Simulation summary

| Formula | Symmetry | Case | Theory | Remark | Substitution energy [eV] |
|---|---|---|---|---|---|
| hexagonal MoWS₂Se₂ | P-6m2 | niobium replacing molybdenum (Nb_Mo), 1 in 4 | DFT-LDA | doubtful: it includes the strain energy of another functional's geometry | -0.78 |
| hexagonal molybdenum tin sulfide MoSnS₄ | P-6m2 | bismuth replacing tin (Bi_Sn), 1 in 4 | r2SCAN+D3(BJ) | - | 1.59 |